r2SCAN+rVV10 gives Im-3m Na(111) on Fm-3m PtIn2(111) a work of separation of 1.22 J/m², a shortest distance across of 2.85 Å and a contact potential of -1.59 eV.

r2SCAN+rVV10 with HSE06 band edges gives arsenene on SnSe (remark: this method failed a lab check: barrier for holes) a hole barrier from the lower sheet into the upper of 0.930 eV.

r2SCAN+rVV10 with HSE06 band edges gives zinc-blende ZnTe(110) on top of hexagonal LiO(112̄0) a valence offset (film less substrate) of 2.26 eV and a conduction offset (film less substrate) of -0.0720 eV.

r2SCAN+rVV10 with HSE06 band edges predicts that trigonal BaMg₂As₂(101̄1) on top of trigonal Tm₂O₂S(011̄1) (remark: 4f levels left out) has a valence offset (film less substrate) of 1.71 eV and a conduction offset (film less substrate) of -0.846 eV.

r2SCAN+rVV10 with HSE06 band edges gives tetragonal BaSrTi₂O₆(100) [perovskite (110)] on top of pyrochlore La₂Zr₂O₇(110) a valence offset (film less substrate) of 0.339 eV and a conduction offset (film less substrate) of -1.90 eV.

r2SCAN with HSE06 band edges gives a Lu gate electrode on a-Al₂O₃ (remark: a learned potential made the glass; doubtful) a hole barrier of 5.01 eV.

r2SCAN+rVV10 gives Immm Li2PdO2(001) on P3221 SiO2(10-11), fit 2 a shortest distance across of 1.63 Å.

r2SCAN+rVV10 gives tetragonal Zr₃Te(100)/monoclinic Ba₂ZnO₃(001) (remark: this method failed a lab check: work of separation) a work of separation of 1.81 J/m².

r2SCAN+rVV10 predicts that orthorhombic BaH₂(100)/cubic Ge(100) has a shortest distance across of 1.67 Å and an interface dipole of -1.98 eV.

r2SCAN with hybrid band edges gives a GaN channel with an a-Al₀.₉Hf₀.₁O₁.₁₃N₀.₂₈ dielectric (remark: a learned potential made the glass) a hole barrier of 0.602 eV.

r2SCAN+rVV10 predicts that Immm CsS(011) on Pnma SrY2O4(100) has a work of separation of 0.481 J/m², a shortest distance across of 2.92 Å and an interface dipole of -0.255 eV.

r2SCAN+rVV10 predicts that Im-3m Nb(110) on Ia-3 Sc2O3(110) (remark: this method failed a lab check: work of separation) has a work of separation of 1.78 J/m².